compound, space group, system, functional, result, experiment
Zr2Ni4GaSb, P-3m1, +2% uniaxial strain along [1-100], DFT-PBEsol, "DOS within ~0.2 eV of EF 0.560 states/eV per atom; elastic strain energy 3.490 meV atom⁻¹; σ (uniaxial, tension positive) 3.677 GPa", -
PbSn2ZnTe4, "P4mm, No. 99", -, DFT-r2SCAN, DOS within ~0.2 eV of EF 0.134 states/eV per atom, -
VPt3, "P63/mmc, No. 194", -, DFT-HSE06, DOS within ~0.2 eV of EF 0.604 states/eV per atom; spin polarization ratio near the Fermi energy 69.91 %; largest on-site spin moment 1.570 μ_B; Poisson's ratio (Hill) 0.377; longitudinal wave velocity of the polycrystalline aggregate 4.010 km/s; transverse sound velocity vt of the polycrystalline aggregate 1.781 km/s, "VPt3 (phase not stated): ordered moment = 1 μB (for V, 1.7 K, atomically ordered)"
B2 WMo, "Pm-3m, No. 221", -1% equibiaxial strain in (001), optB88-vdW, DOS within ~0.2 eV of EF 0.510 states/eV per atom; Fermi-surface average of vF 6.389 10⁵ m/s; elastic strain energy 5.216 meV atom⁻¹; mean biaxial stress (tension positive) -5.529 GPa, -
NbW5Mo, "Fmm2, No. 42", -1% equibiaxial strain in (010), HSE03, DOS within ~0.2 eV of EF 0.345 states/eV per atom, -
Sc2ZrTiCo4, "P4/mmm, No. 123", +3.6% equibiaxial strain in (100), BEEF-vdW, DOS within ~0.2 eV of EF 0.506 states/eV per atom; spin polarization ratio near the Fermi energy 53.96 %; largest on-site spin moment 0.965 μ_B, -
TiNbRu2Co2, "Imm2, No. 44", "under biaxial strain of +2.25% in the (010) plane, other dimensions fixed", r2SCAN+rVV10, DOS within ~0.2 eV of EF 1.232 states/eV per atom, -
CdAl2HfO6, "P-6m2, No. 187", -, DFT (LDA), DOS within ~0.2 eV of EF 0.096 states/eV per atom, -
Co3Cu3Al2, Amm2, +1.5% biaxial strain in the (001) plane, DFT-PBEsol, DOS within ~0.2 eV of EF 0.921 states/eV per atom; spin polarization ratio near the Fermi energy -52.65 %; largest on-site spin moment 0.991 μ_B; elastic strain energy 4.393 meV atom⁻¹; mean biaxial stress (tension positive) 4.257 GPa, -
Ru2Rh3Ag3, "Pmm2, No. 25", -, HSE12, DOS within ~0.2 eV of EF 0.223 states/eV per atom; spin polarization ratio near the Fermi energy -24.04 %; largest on-site spin moment 2.476 μ_B, -
PbS2, Fm-3m, -, DFT-r2SCAN, DOS within ~0.2 eV of EF 1.509 states/eV per atom; Fermi-surface average of vF 3.122 10⁵ m/s, -
B2 RhHf, -, -, DFT-PBEsol, DOS within ~0.2 eV of EF 0.898 states/eV per atom; Fermi-surface average of vF 5.640 10⁵ m/s, -
W2Mo, "Cmcm, No. 63", "under biaxial strain of +2.4% in the (001) plane, other dimensions fixed", DFT-PBEsol, DOS within ~0.2 eV of EF 0.522 states/eV per atom; elastic strain energy 37.47 meV atom⁻¹; mean biaxial stress (tension positive) 15.06 GPa, -
SnSi8C, "R3m, No. 160", uniaxial [11-20] strain of -2.4%, HSEsol, "DOS within ~0.2 eV of EF 0.098 states/eV per atom; elastic strain energy 3.932 meV atom⁻¹; σ (uniaxial, tension positive) -3.188 GPa", -
HfTiAsB, "P63mc, No. 186", using the HfTiAsP cell parameters, LDA (VWN), DOS within ~0.2 eV of EF 0.422 states/eV per atom, -
Co7Ga, I4/mmm, -, rMS-RPBEl, DOS within ~0.2 eV of EF 0.628 states/eV per atom; spin polarization ratio near the Fermi energy -45.20 %; largest on-site spin moment 1.758 μ_B, -